DFT results

Within DFT-r2SCAN, the (110) surface of MgTiNi2 (Fm-3m) (no spin) is found to have a work function of 4.15 eV.
the CaAgBi(013) surface (#62) was studied in r2SCAN+rVV10, where its surface energy equals 0.75 J/m2.